Computed values

CuPt-ordered Ga0.5Al0.5As (-4.5% axial strain along [0001] at fixed cross-section) was studied in DFT (PBEsol), where its minimum optical phonon frequency ω_min at the Γ point (imaginary modes negative) equals 53.72 1/cm.
L12 Pt3Ag (space group Pm-3m) was studied in DFT (PBEsol), where its minimum optical phonon frequency ω_min at the Γ point (imaginary modes negative) equals 125.2 1/cm.